Simulation summary

At the r2SCAN level, the point defect Co_Cu in Y₃Cu₄Si₄ in C2/m (1/12 substitution) (remark: doubtful) shows a net spin moment of the cell of 1.78 μB and a largest spin moment on one atom of 1.566 μB.

According to HISS+SOC, the point defect Cd_Te× (site 7 of 7) in Cd₆ZnTe₇ in R3m (42-atom supercell) has a computed widest gap near the Fermi level of 1.060 eV and a computed gap between filled and empty levels of 0.053 eV.

At the r2SCAN level, the (112̄0) surface of AuCoO₂ in R3̄m (10.0 Å thick film) shows a work function of 4.92 eV.

At the r2SCAN level, the (110) surface of AgZnTe2 in I-42d (4.4 Å film) shows a mean distance to the nearest neighbour of 2.584 Å, a distance between the film's outermost nuclei of 2.818 Å and a shortest distance between two atoms of 2.543 Å.

At the HSEsol level, HfZr₆Ti₅Fe₂Se₄ in Cm shows a computed band gap of 0.00 eV.

According to HSE06, the (100) surface of Pd2In3 in P4/mbm (7.3 Å film) has a density of states within about 0.2 eV of the Fermi level of 0.427 states/eV per atom.

According to HSE06, the (001) surface of Rh₂MoO₆ in P4₂/mnm (4.5 Å thick film) has an ionization energy of 5.55 eV.

At the HSE06 level, Cs₃RbKNaAs₂ in P3m1 shows a density of 3.450 g/cm³, a mean distance to the nearest neighbour of 3.548 Å, a lattice constant a of 5.727 Å, a lattice constant c of 11.79 Å, a mean distance from Rb to its 11 nearest neighbours of 3.813 Å and a mean distance from Cs to its 11 nearest neighbours of 3.872 Å.